Compound  Space group  System  Functional  Bader charge of the Ta atom in charge state +4 [e]  Bader charge of the Ta atom in charge state +2 [e]  Bader charge of the Ta atom in charge state +1 [e]  Bader charge of the Ta atom in charge state 0 [e]  Bader charge of the Ta atom in charge state -1 [e]
ordered In0.5Al0.5P  P-4m2  Ta(i)  r2SCAN meta-GGA  1.46  1.04  0.82  0.73  0.48